GFN1-xTB (tight binding) predicts that GeSi4C5 in I-4m2 has an electron effective mass m* of 0.42 m_0.
PBE gives YGa2N3 in P-3m1 an electron effective mass m* of 0.29 m_0.
PBEsol predicts that LuBiAl2O6 in P4/mmm (on the lattice of LaBiAl2O6) has an electron effective mass m* of 0.41 m_0.
PBE+U gives PbCaTi2O6 in I-42m (remark: doubtful) an electron effective mass m* of 1.01 m_0.
LDA gives PbSnO2 in P4/nmm an electron effective mass m* of 0.31 m_0.
PBEsol gives NaCuBr2 in R-3m an electron effective mass m* of 0.24 m_0.
PBE gives ScIn2AlO6 in Cm (uniaxial [100] strain of +1%, laterally clamped) an electron effective mass m* of 0.31 m_0.
PBE predicts that HfSnS4 in P3m1 (+1% biaxial strain in the (0001) plane) has an electron effective mass m* of 0.57 m_0.
PBE gives Cs2Te3 in Cmc2_1 an electron effective mass m* of 0.49 m_0.
r²SCAN+rVV10 predicts that Sr2ZrTiO6 in P4mm (remark: doubtful) has an electron effective mass m* of 0.73 m_0.
PBEsol gives KH2PO3S in Cm (biaxial ε∥ = +0.5%, (010) plane) an electron effective mass m* of 0.45 m_0.
LDA predicts that ordered Ge0.1Si0.9 in Cm has an electron effective mass m* of 0.26 m_0.
r²SCAN predicts that Sr2HfTiO6 in P4/m has an electron effective mass m* of 0.71 m_0.
PBE predicts that cubic BaTiO3 has an electron effective mass m* of 0.61 m_0. In experiments on BaTiO3 (P4mm), the electron mass is 6.5 m_e.
r²SCAN predicts that CsCdIBr2 in P4/mmm (on the lattice of CsPbIBr2) has an electron effective mass m* of 0.14 m_0.
PBEsol predicts that Hf2ZrSiO8 in I-4m2 (+1.5% biaxial strain in the (001) plane, other dimensions held) has an electron effective mass m* of 0.58 m_0.
PBE gives Sn3CO8 in C2 an electron effective mass m* of 0.33 m_0.
PBEsol gives CdPbZr2S6 in Pmm2 (remark: doubtful) an electron effective mass m* of 0.45 m_0.
PBE gives Mg2SnGeO6 in R3 (-1% uniaxial strain along [11-20]) an electron effective mass m* of 0.31 m_0.
optB88-vdW predicts that h-BN in P63/mmc (+0.75% shear strain between [11-20] and [1-100]) has an electron effective mass m* of 0.55 m_0.
LDA predicts that WMo3S7Te in P3m1 (remark: doubtful) has an electron effective mass m* of 0.69 m_0.
rSCAN predicts that an ultrathin sheet of SnO (uniaxially strained in-plane by +1%, normal to a shortest lattice vector) (remark: doubtful: it relaxed to a cell whose proportions differ from the given one's by over 8%) has an electron effective mass m* of 0.52 m_0.
LDA predicts that CdMg5Te6 in C2 (-1% uniaxial strain parallel to [010]) (remark: doubtful) has an electron effective mass m* of 0.44 m_0.
PBEsol+D3 gives Cu3In2AlO6 in C2/m (+3% uniaxial strain parallel to [001]) an electron effective mass m* of 0.48 m_0.